r²SCAN gives an isolated [100] wire in vacuum, 0.8 nm in diameter, of Si2W (space group I4/mmm) (12 atoms per unit cell, composition W4Si8, T = 300 K, transport along the wire axis) (remark: not checked against measurements; very sensitive to the Fermi level) a ballistic conductance of 2.43 G₀, a ballistic conductance per cross-sectional area of 0.376 ×10¹⁵ S/m², a ratio to the bulk's ballistic conductance per area of 2.92 and a ratio to the bulk's conductivity (at the same constant relaxation time) of 1.38.

r²SCAN gives an isolated [10-10] wire in vacuum, 0.81 nm in diameter, of MoP (space group P-6m2) (20 atoms per unit cell, composition Mo10P10, T = 300 K, transport along the wire axis) (remark: not checked against measurements; partly reconstructed from the ideal cut; another spin state competes) a ballistic conductance (Fermi level shifted by -0.2 eV) of 1.80 G₀, a ballistic conductance (Fermi level shifted by -0.1 eV) of 1.69 G₀, a ballistic conductance (Fermi level shifted by +0.1 eV) of 0.905 G₀ and a ballistic conductance (Fermi level shifted by +0.2 eV) of 1.25 G₀.

PBEsol + non-self-consistent spin-orbit coupling on rescaled r²SCAN geometries predicts that an isolated [100] wire in vacuum, 0.74 nm in diameter, of PtSi (space group Pnma) (16 atoms per unit cell, composition Pt8Si8, T = 300 K, transport along the wire axis) (remark: not checked against measurements; partly reconstructed from the ideal cut; gapped, so only thermal carriers conduct and the value is very unsure) has a ballistic conductance of 0.818 G₀, a ballistic conductance per cross-sectional area of 0.149 ×10¹⁵ S/m², a ratio to the bulk's ballistic conductance per area of 0.330 and a ratio to the bulk's conductivity (at the same constant relaxation time) of 0.0734.

PBEsol on rescaled r²SCAN geometries gives an isolated [100] wire in vacuum, 0.43 nm in diameter, of NiSi2 (space group Fm-3m) (6 atoms per unit cell, composition Ni2Si4, T = 300 K, transport along the wire axis) (remark: not checked against measurements; partly reconstructed from the ideal cut; gapped, so only thermal carriers conduct and the value is very unsure) a ballistic conductance of 0.0987 G₀, a ballistic conductance per cross-sectional area of 0.0526 ×10¹⁵ S/m², a ratio to the bulk's ballistic conductance per area of 0.0953 and a ratio to the bulk's conductivity (at the same constant relaxation time) of 0.0316.

PBEsol on rescaled r²SCAN geometries predicts that an isolated [110] wire in vacuum, 0.49 nm in diameter, of AlRh (space group Pm-3m) (6 atoms per unit cell, composition Al3Rh3, T = 300 K, transport along the wire axis) (remark: not checked against measurements) has a ballistic conductance (Fermi level shifted by -0.2 eV) of 2.90 G₀, a ballistic conductance (Fermi level shifted by -0.1 eV) of 1.39 G₀, a ballistic conductance (Fermi level shifted by +0.1 eV) of 0.946 G₀ and a ballistic conductance (Fermi level shifted by +0.2 eV) of 2.57 G₀.

r²SCAN predicts that an isolated [110] wire in vacuum, 1.51 nm in diameter, of Ag (space group Fm-3m) (longitudinal transport at 300 K, 30 atoms per period) (remark: not checked against measurements) has a ballistic conductance of 22.4 G₀, a ballistic conductance per cross-sectional area of 0.970 ×10¹⁵ S/m², a ratio to the bulk's ballistic conductance per area of 1.07 and a ratio to the bulk's conductivity (at the same constant relaxation time) of 0.952.

PBEsol on rescaled r²SCAN geometries predicts that a free-standing 0.42 nm diameter [111] nanowire of PtAl (space group P213) (8 atoms per repeat, as Al4Pt4, 300 K, current along the wire) (remark: not checked against measurements; partly reconstructed from the ideal cut) has a ballistic conductance (Fermi level shifted by -0.2 eV) of 0.680 G₀, a ballistic conductance (Fermi level shifted by -0.1 eV) of 0.0428 G₀, a ballistic conductance (Fermi level shifted by +0.1 eV) of 0.0086 G₀ and a ballistic conductance (Fermi level shifted by +0.2 eV) of 0.263 G₀.

r²SCAN gives an isolated [100] wire in vacuum, 0.55 nm in diameter, of Si2Ti (space group Cmcm) (6 atoms per unit cell, composition Ti2Si4, T = 300 K, transport along the wire axis) (remark: not checked against measurements; magnetic here, unlike the bulk, perhaps spuriously) a ballistic conductance of 1.50 G₀, a ballistic conductance per cross-sectional area of 0.483 ×10¹⁵ S/m², a ratio to the bulk's ballistic conductance per area of 1.33, a ratio to the bulk's conductivity (at the same constant relaxation time) of 1.32 and a share of the ballistic conductance in the majority spin channel of 33 %.

r²SCAN predicts that an isolated [100] wire in vacuum, 0.59 nm in diameter, of NTi (space group Fm-3m) (12 atoms per unit cell, composition Ti6N6, T = 300 K, transport along the wire axis) (remark: not checked against measurements) has a ballistic conductance (Fermi level shifted by -0.2 eV) of 4.06 G₀, a ballistic conductance (Fermi level shifted by -0.1 eV) of 4.80 G₀, a ballistic conductance (Fermi level shifted by +0.1 eV) of 4.12 G₀ and a ballistic conductance (Fermi level shifted by +0.2 eV) of 3.29 G₀.

r²SCAN gives an isolated [010] wire in vacuum, 0.58 nm in diameter, of RhSi (space group Pnma) (6 atoms per unit cell, composition Rh3Si3, T = 300 K, transport along the wire axis) (remark: not checked against measurements) a ballistic conductance of 1.99 G₀, a ballistic conductance per cross-sectional area of 0.579 ×10¹⁵ S/m², a ratio to the bulk's ballistic conductance per area of 1.54 and a ratio to the bulk's conductivity (at the same constant relaxation time) of 0.955.

PBEsol on rescaled r²SCAN geometries predicts that an isolated [10-10] wire in vacuum, 0.86 nm in diameter, of Ru (space group P63/mmc) (longitudinal transport at 300 K, 20 atoms per period) (remark: not checked against measurements; functionals differ widely on its moments) has a ballistic conductance of 6.36 G₀, a ballistic conductance per cross-sectional area of 0.864 ×10¹⁵ S/m², a ratio to the bulk's ballistic conductance per area of 0.609, a ratio to the bulk's conductivity (at the same constant relaxation time) of 0.185 and a share of the ballistic conductance in the majority spin channel of 53 %.

PBEsol on rescaled r²SCAN geometries gives an isolated [100] wire in vacuum, 0.64 nm in diameter, of Rh (space group Fm-3m) (longitudinal transport at 300 K, 9 atoms per period) (remark: not checked against measurements; functionals differ widely on its moments; very sensitive to the Fermi level) a ballistic conductance of 2.47 G₀, a ballistic conductance per cross-sectional area of 0.595 ×10¹⁵ S/m², a ratio to the bulk's ballistic conductance per area of 0.248 and a ratio to the bulk's conductivity (at the same constant relaxation time) of 0.0495.

PBEsol on rescaled r²SCAN geometries gives an isolated [110] wire in vacuum, 0.79 nm in diameter, of Mo (space group Im-3m) (longitudinal transport at 300 K, 14 atoms per period) (remark: not checked against measurements) a ballistic conductance (Fermi level shifted by -0.2 eV) of 6.88 G₀, a ballistic conductance (Fermi level shifted by -0.1 eV) of 7.82 G₀, a ballistic conductance (Fermi level shifted by +0.1 eV) of 7.66 G₀ and a ballistic conductance (Fermi level shifted by +0.2 eV) of 6.31 G₀.

RPBE on rescaled r²SCAN geometries gives an isolated [2-1-10] wire in vacuum, 1.23 nm in diameter, of Os (space group P63/mmc) (longitudinal transport at 300 K, 23 atoms per period) (remark: not checked against measurements; functionals differ widely on its moments; its moments gain little, and may vanish with more k-points) a ballistic conductance of 21.0 G₀, a ballistic conductance per cross-sectional area of 1.36 ×10¹⁵ S/m², a ratio to the bulk's ballistic conductance per area of 1.16 and a ratio to the bulk's conductivity (at the same constant relaxation time) of 0.724.

PBEsol on rescaled r²SCAN geometries predicts that an isolated [110] wire in vacuum, 1.55 nm in diameter, of Al3Sc (space group Pm-3m) (64 atoms per unit cell, composition Al48Sc16, T = 300 K, transport along the wire axis) (remark: not checked against measurements) has a ballistic conductance of 7.09 G₀, a ballistic conductance per cross-sectional area of 0.293 ×10¹⁵ S/m², a ratio to the bulk's ballistic conductance per area of 0.508 and a ratio to the bulk's conductivity (at the same constant relaxation time) of 0.203.

PBEsol on rescaled r²SCAN geometries gives a free-standing 0.48 nm diameter [110] nanowire of Cu (space group Fm-3m) (4 atoms per repeat, 300 K, current along the wire) (remark: not checked against measurements) a ballistic conductance (Fermi level shifted by -0.2 eV) of 2.97 G₀, a ballistic conductance (Fermi level shifted by -0.1 eV) of 3.00 G₀, a ballistic conductance (Fermi level shifted by +0.1 eV) of 3.00 G₀ and a ballistic conductance (Fermi level shifted by +0.2 eV) of 3.00 G₀.

PBEsol on rescaled r²SCAN geometries predicts that an isolated [110] wire in vacuum, 1.26 nm in diameter, of MoSi2 (space group I4/mmm) (42 atoms per unit cell, composition Mo14Si28, T = 300 K, transport along the wire axis) (remark: not checked against measurements; functionals differ widely on its moments; its moments gain little, and may vanish with more k-points) has a ballistic conductance (Fermi level shifted by -0.2 eV) of 2.94 G₀, a ballistic conductance (Fermi level shifted by -0.1 eV) of 2.95 G₀, a ballistic conductance (Fermi level shifted by +0.1 eV) of 4.06 G₀ and a ballistic conductance (Fermi level shifted by +0.2 eV) of 3.77 G₀.

RPBE on rescaled r²SCAN geometries predicts that an isolated [0001] wire in vacuum, 1.06 nm in diameter, of CW (space group P-6m2) (24 atoms per unit cell, composition W12C12, T = 300 K, transport along the wire axis) (remark: not checked against measurements; functionals differ widely on its moments) has a ballistic conductance (Fermi level shifted by -0.2 eV) of 8.38 G₀, a ballistic conductance (Fermi level shifted by -0.1 eV) of 6.39 G₀, a ballistic conductance (Fermi level shifted by +0.1 eV) of 9.70 G₀ and a ballistic conductance (Fermi level shifted by +0.2 eV) of 9.35 G₀.

PBEsol on rescaled r²SCAN geometries predicts that an isolated [2-1-10] wire in vacuum, 0.47 nm in diameter, of Pd2Si (space group P-62m) (8 atoms per unit cell, composition Pd5Si3, T = 300 K, transport along the wire axis) (remark: not checked against measurements; partly reconstructed from the ideal cut; functionals differ widely on its moments; another spin state competes) has a ballistic conductance of 1.74 G₀, a ballistic conductance per cross-sectional area of 0.782 ×10¹⁵ S/m², a ratio to the bulk's ballistic conductance per area of 2.22 and a ratio to the bulk's conductivity (at the same constant relaxation time) of 1.52.

RPBE on rescaled PBEsol geometries predicts that a free-standing 0.73 nm diameter [111] nanowire of Pt (space group Fm-3m) (19 atoms per repeat, 300 K, current along the wire) (remark: not checked against measurements) has a ballistic conductance (Fermi level shifted by -0.2 eV) of 4.77 G₀, a ballistic conductance (Fermi level shifted by -0.1 eV) of 5.68 G₀, a ballistic conductance (Fermi level shifted by +0.1 eV) of 5.59 G₀ and a ballistic conductance (Fermi level shifted by +0.2 eV) of 4.78 G₀.

r²SCAN on rescaled PBEsol geometries predicts that an isolated [110] wire in vacuum, 0.93 nm in diameter, of AlCo (space group Pm-3m) (24 atoms per unit cell, composition Al12Co12, T = 300 K, transport along the wire axis) (remark: not checked against measurements) has a ballistic conductance of 4.75 G₀, a ballistic conductance per cross-sectional area of 0.545 ×10¹⁵ S/m², a ratio to the bulk's ballistic conductance per area of 1.44, a ratio to the bulk's conductivity (at the same constant relaxation time) of 1.18 and a share of the ballistic conductance in the majority spin channel of 54 %.

PBEsol on rescaled r²SCAN geometries predicts that an isolated [111] wire in vacuum, 1.65 nm in diameter, of W (space group Im-3m) (longitudinal transport at 300 K, 37 atoms per period) (remark: not checked against measurements) has a ballistic conductance of 29.4 G₀, a ballistic conductance per cross-sectional area of 1.07 ×10¹⁵ S/m², a ratio to the bulk's ballistic conductance per area of 1.12 and a ratio to the bulk's conductivity (at the same constant relaxation time) of 0.766.

RPBE on rescaled r²SCAN geometries gives an isolated [100] wire in vacuum, 1.07 nm in diameter, of Au (space group Fm-3m) (longitudinal transport at 300 K, 21 atoms per period) (remark: not checked against measurements) a ballistic conductance of 10.7 G₀, a ballistic conductance per cross-sectional area of 0.896 ×10¹⁵ S/m², a ratio to the bulk's ballistic conductance per area of 1.07 and a ratio to the bulk's conductivity (at the same constant relaxation time) of 0.917.

PBEsol on rescaled r²SCAN geometries predicts that an isolated [010] wire in vacuum, 1.65 nm in diameter, of NiSi (space group Pnma) (60 atoms per unit cell, composition Ni30Si30, T = 300 K, transport along the wire axis) (remark: not checked against measurements; partly reconstructed from the ideal cut) has a ballistic conductance of 15.3 G₀, a ballistic conductance per cross-sectional area of 0.557 ×10¹⁵ S/m², a ratio to the bulk's ballistic conductance per area of 0.965 and a ratio to the bulk's conductivity (at the same constant relaxation time) of 0.649.

PBEsol + non-self-consistent spin-orbit coupling on rescaled r²SCAN geometries gives an isolated [111] wire in vacuum, 1.24 nm in diameter, of Ta (space group Im-3m) (longitudinal transport at 300 K, 19 atoms per period) (remark: not checked against measurements; functionals differ widely on its moments) a ballistic conductance of 13.7 G₀, a ballistic conductance per cross-sectional area of 0.896 ×10¹⁵ S/m², a ratio to the bulk's ballistic conductance per area of 0.494 and a ratio to the bulk's conductivity (at the same constant relaxation time) of 0.257.

RPBE on rescaled PBEsol geometries predicts that an isolated [10-10] wire in vacuum, 0.93 nm in diameter, of Co (space group P63/mmc) (longitudinal transport at 300 K, 28 atoms per period) (remark: not checked against measurements) has a ballistic conductance of 8.46 G₀, a ballistic conductance per cross-sectional area of 0.918 ×10¹⁵ S/m², a ratio to the bulk's ballistic conductance per area of 0.886, a ratio to the bulk's conductivity (at the same constant relaxation time) of 0.923 and a share of the ballistic conductance in the majority spin channel of 55 %.

r²SCAN gives an isolated [100] wire in vacuum, 1.06 nm in diameter, of Nb (space group Im-3m) (longitudinal transport at 300 K, 16 atoms per period) (remark: not checked against measurements; magnetic here, unlike the bulk, perhaps spuriously; another spin state competes; the k-mesh may miscount a channel) a ballistic conductance of 9.33 G₀, a ballistic conductance per cross-sectional area of 0.820 ×10¹⁵ S/m², a ratio to the bulk's ballistic conductance per area of 0.430, a ratio to the bulk's conductivity (at the same constant relaxation time) of 0.366 and a share of the ballistic conductance in the majority spin channel of 58 %.

PBEsol on rescaled r²SCAN geometries gives a free-standing 0.61 nm diameter [110] nanowire of NiAl (space group Pm-3m) (10 atoms per repeat, as Al5Ni5, 300 K, current along the wire) (remark: not checked against measurements; functionals differ widely on its moments; its moments gain little, and may vanish with more k-points) a ballistic conductance of 5.00 G₀, a ballistic conductance per cross-sectional area of 1.34 ×10¹⁵ S/m², a ratio to the bulk's ballistic conductance per area of 1.30 and a ratio to the bulk's conductivity (at the same constant relaxation time) of 0.809.

PBEsol on rescaled r²SCAN geometries predicts that a free-standing 0.42 nm diameter [001] nanowire of IrSi (space group Pnma) (6 atoms per repeat, as Ir3Si3, 300 K, current along the wire) (remark: not checked against measurements; partly reconstructed from the ideal cut) has a ballistic conductance (Fermi level shifted by -0.2 eV) of 0.540 G₀, a ballistic conductance (Fermi level shifted by -0.1 eV) of 0.550 G₀, a ballistic conductance (Fermi level shifted by +0.1 eV) of 0.511 G₀ and a ballistic conductance (Fermi level shifted by +0.2 eV) of 0.362 G₀.

PBEsol on rescaled r²SCAN geometries gives an isolated [111] wire in vacuum, 2.1 nm in diameter, of Al (space group Fm-3m) (longitudinal transport at 300 K, 151 atoms per period) (remark: not checked against measurements; the k-mesh may miscount a channel) a ballistic conductance (Fermi level shifted by -0.2 eV) of 28.9 G₀, a ballistic conductance (Fermi level shifted by -0.1 eV) of 31.6 G₀, a ballistic conductance (Fermi level shifted by +0.1 eV) of 33.4 G₀ and a ballistic conductance (Fermi level shifted by +0.2 eV) of 31.0 G₀.

PBEsol on rescaled r²SCAN geometries predicts that an isolated [110] wire in vacuum, 0.78 nm in diameter, of NbP (space group I41md) (14 atoms per unit cell, composition Nb7P7, T = 300 K, transport along the wire axis) (remark: not checked against measurements) has a ballistic conductance (Fermi level shifted by -0.2 eV) of 5.15 G₀, a ballistic conductance (Fermi level shifted by -0.1 eV) of 4.55 G₀, a ballistic conductance (Fermi level shifted by +0.1 eV) of 3.96 G₀ and a ballistic conductance (Fermi level shifted by +0.2 eV) of 3.07 G₀.

PBEsol + non-self-consistent spin-orbit coupling on rescaled r²SCAN geometries gives an isolated [110] wire in vacuum, 0.77 nm in diameter, of PTa (space group I41md) (14 atoms per unit cell, composition Ta7P7, T = 300 K, transport along the wire axis) (remark: not checked against measurements; partly reconstructed from the ideal cut) a ballistic conductance (Fermi level shifted by -0.2 eV) of 2.28 G₀, a ballistic conductance (Fermi level shifted by -0.1 eV) of 2.83 G₀, a ballistic conductance (Fermi level shifted by +0.1 eV) of 2.01 G₀ and a ballistic conductance (Fermi level shifted by +0.2 eV) of 2.11 G₀.